Task: estimate the r2SCAN result for the (101̄4) magnesium tin nitride surface in R3̄m, no. 166.
Answer: E_surf 1.13 J/m^2

Q: What does r2SCAN give for a (121) slab of zinc beryllium nitride (ZnBe₅N₄) in Pmmn, no. 59?
A: The E_surf is 0.68 J/m^2.

Task: estimate the r2SCAN result for a (110) slab of HfNbMn₄Al₂ intermetallic in P4/mmm, no. 123.
Answer: E_surf 1.86 J/m^2

Task: estimate the r2SCAN result for a (013) slab of Ta₄Mn₅CoAl₂ intermetallic in Amm2, no. 38.
Answer: E_surf 2.54 J/m^2

Task: estimate the r2SCAN result for the (331) surface of CaMgCu4 in F-43m.
Answer: E_surf 1.18 J/m^2

Q: What does r2SCAN give for the (013) trisilicon tetranitride surface in Imma, no. 74 (remark: may be polar)?
A: The E_surf is 2.57 J/m^2.
Measurements on Si3N4 (phase not stated) find a mean surface energy of 1.8 J/m² (powder, clean, not oxidised).

Task: estimate the r2SCAN result for the (201) Be₅SiC₂N₂ surface in Pmmn, no. 59.
Answer: E_surf 1.49 J/m^2

Task: estimate the r2SCAN result for the (111̄) NbZrO₃N surface in P2₁, no. 4.
Answer: E_surf 1.35 J/m^2

Task: estimate the r2SCAN result for the (011) Sn₅OsRu₈ReTa₃Lu₂ surface in P1, no. 1.
Answer: E_surf 2.28 J/m^2

Task: estimate the r2SCAN+rVV10 result for a (0001) slab of actinium magnesium silver arsenide (Ac₃MgAgAs₄) in R3m, no. 160 (remark: may be polar).
Answer: E_surf 0.92 J/m^2

Task: estimate the r2SCAN result for the (111) CoCrThYSi₄ surface in Pmmn, no. 59.
Answer: E_surf 1.58 J/m^2

Q: What does r2SCAN give for a (001) slab of Co₂Be intermetallic in Pnma, no. 62 (remark: perhaps lowered by a distortion)?
A: The E_surf is 2.23 J/m^2.

Q: What does r2SCAN give for the (101) surface of Mn2NiCu in I4/mmm?
A: The E_surf is 2.08 J/m^2.

Task: estimate the PBEsol result for a (101) slab of cobalt palladium sulfide (CoPd₃S₄) in P4₂/m, no. 84.
Answer: E_surf 0.85 J/m^2

Task: estimate the r2SCAN result for a (212) slab of WRe₃ intermetallic in P4₂/mmc, no. 131.
Answer: E_surf 3.41 J/m^2

Q: What does r2SCAN give for a (100) slab of WRh intermetallic in Pmma, no. 51?
A: The E_surf is 2.64 J/m^2.

Q: What does r2SCAN give for the (100) Ti₂Mn₂BiSr₃O₁₂ surface in Cc, no. 9?
A: The E_surf is 1.18 J/m^2.

Task: estimate the r2SCAN result for the (01-12) surface of Li2Fe2Ru2O9 in P3c1 (remark: may be polar).
Answer: E_surf 1.32 J/m^2

Task: estimate the r2SCAN+rVV10 result for the (301̄) As₄Te₄ surface in P2₁/c, no. 14.
Answer: E_surf 0.26 J/m^2

Task: estimate the r2SCAN result for a (113) slab of LuVRu₄Sn₂ intermetallic in P4/mmm, no. 123.
Answer: E_surf 2.10 J/m^2

Task: estimate the r2SCAN+rVV10 result for the (0001) antimony tritelluride surface in P3̄m1, no. 164.
Answer: E_surf 0.15 J/m^2

Q: What does r2SCAN+rVV10 give for the (100) surface of LiTlBr4 in P21/c?
A: The E_surf is 0.18 J/m^2.

Task: estimate the r2SCAN result for the (331) Heusler FeCo₂Ge surface in Fm3̄m, no. 225.
Answer: E_surf 2.23 J/m^2

Task: estimate the r2SCAN result for the (32̄1̄2) potassium monoferrite surface in R3, no. 146 (remark: perhaps lowered by a distortion).
Answer: E_surf 0.72 J/m^2